Calculated properties

HSE06 ΔSCF on r2SCAN+rVV10 geometries run on a-Ta2O5 functionalized with OH at 4.7 groups/nm², Cl atom (in CH3AlCl; bonded to Al; accepting an H bond from O) of the adsorbed product of the step O-H* + AlMe2Cl → O-AlMeCl* + CH4, adsorption density 0.79 nm⁻² (remark: not checked against measurements; one small patch, and a learned potential made the glass; the surface is metastable, as it has a lower form; the product may have lower forms) finished: core-level Cl 2p3/2 binding-energy shift (relative to Cl bonded to Al in gaseous AlMe2Cl) = -2.26 eV
binary-encounter-Bethe (BEB) theory on G0W0 levels//ωB97X-D3(BJ) run on gaseous Y(NH2), name: amidoyttrium (remark: not checked against measurements) finished: electron-impact ionization rate coefficient (Maxwellian electrons, kT = 2 eV) = 3.8e-15 m³/s, electron-impact ionization rate coefficient (Maxwellian electrons, kT = 3 eV) = 1.4e-14 m³/s, electron-impact ionization rate coefficient (Maxwellian electrons, kT = 5 eV) = 4.4e-14 m³/s, electron-impact ionization rate coefficient (Maxwellian electrons, kT = 10 eV) = 1.2e-13 m³/s
r2SCAN with semicore states run on a-Ga2O3, O atom (bonded to 3 Ga at 1.80 to 2.06 Å), quenched, defect-free, sample ID 7 (remark: such values missed their lab check; a learned potential made the glass) finished: quadrupole coupling C_Q of ¹⁷O = 5.33 MHz
LAK on r2SCAN geometries run on In-Zn-O in the amorphous phase (In:Zn at. ratio 1:3), O atom (bonded to 3 In; 3.78 Å from the defect) at an O vacancy (charge +2; the missing O was bonded to 3 In and 1 Zn; nearest metals In at 2.0 Å, Zn at 2.3 Å, In at 2.4 Å, In at 2.7 Å and In at 3.5 Å) (remark: such values missed their lab check; a learned potential made the glass; includes a lasting rearrangement of the glass; the sign means little, as η is near 1) finished: quadrupole coupling C_Q of ¹⁷O = 3.03 MHz
optB88-vdW//rev-vdW-DF2 run on the reaction Hf(HCl)Cp(NH)Cl2* → HfCp(NH)Cl2* + HCl* on Hf/N-terminated HfN(100) (remark: the same calculation in rev-vdW-DF2 missed its lab check; an adsorbate's ring lies on the surface, and has nearly left its metal; the barrier may be far too high, as the path may not begin at the reactant's lowest pose; only an estimate, as no saddle converged; a reactant or product has no intact minimum) finished: activation barrier from the adsorbed reactant = 0.52 eV
r2SCAN+rVV10 run on polar orthorhombic (Pca2_1) Hf0.5Zr0.5O2, Gd on 6.25% of cation sites, Ti on 3.12% of cation sites, compensating O vacancies on 1.56% of O sites, relaxed lattice parameters and positions (zero stress), one Zr15Hf14Gd2TiO63 SQS, no configurational averaging (remark: not checked against measurements; uncertain, as one strain is very soft) finished: Hill bulk modulus = 213 GPa, Hill shear modulus = 102 GPa
r2SCAN+rVV10 run on wurtzite ZnO(0001) with a bridging hydroxyl coverage of 5.6 OH/nm², reaction O-H* + InCp → O-In* + CpH (first ligand exchange), 1.08 nm² simulation cell (remark: a bond of the adsorbed molecule has already changed; the polar slab has an unscreened field) finished: zero-point correction to the adsorption energy before reaction = 0.02 eV
r2SCAN ΔSCF on HSE06 geometries run on SiO2 on polar GaN surfaces, N atom (bonded to 4 Ga at 1.87 to 1.98 Å; 2.0 Å from the defect's centre; 1.6 Å into the GaN from the interface at the Ga face (0001) of GaN) at a Ga dangling bond (backed by three N) (charge 0; spin moment 1 μB; 0.7 Å into the GaN from the interface at the Ga face (0001) of GaN) in a stack (remark: atoms' shifts narrowly missed their lab check; one small model of the interface; the mean of any spin-split line) finished: core-level N 1s binding-energy shift (relative to the mean line inside the GaN without the defect) = -0.60 eV
rev-vdW-DF2 run on hydroxylated α-cristobalite SiO2(101) (single silanols, 4.9 OH/nm²), band of the symmetric C-H stretch of CH2 bonded to C and O (one mode per cell) at the reacting site after the step O-H* + SiMe3(OEt) → O-SiMe2(OEt)* + CH4, slab model with a cell area of 1.6 nm² (remark: such values missed their lab check in r2SCAN+rVV10; the product may have lower forms) finished: harmonic wavenumber = 2915 cm-1
RPBE run on tantalum at the Σ7 (321)[-111] symmetric tilt grain boundary in fcc rhodium, one solute per 0.81 nm² of boundary area (remark: only its sign in r2SCAN was checked against measurements) finished: Rice-Wang change in the work of separation per solute atom (negative if embrittling) (solute at its most stable site on either fracture surface) = -0.24 eV
HSE06 on r2SCAN+rVV10 geometries run on unsupported 6-cation-layer HfO2 (100) slab cleaved from the cubic Fm-3m phase, 1 H2O adsorbed on each surface per 25 Å² cell (remark: not checked against measurements; the film left that phase as it relaxed, and what it became depends on the search) finished: excess energy per surface area (mean of both faces, relative to the crystal and free H2O at 0 K) = -0.159 J/m², energy relative to the bulk monoclinic (P21/c) phase and free H2O at 0 K = 195.1 meV per cation
r2SCAN on HSE06 geometries run on wurtzite AlN, Ge_Al-Va_N, charge -3, spin 1/2, about Cs symmetry, nucleus: Al with 3 N at 1.90 to 1.93 Å and 1 Ge at 2.34 Å, 2.34 Å from the atom with the most spin, mean of 2 alike finished: quadrupole coupling eQVzz/h of ²⁷Al = -5.18 MHz, net spin on the atom (in its Voronoi cell) = 0.108 electrons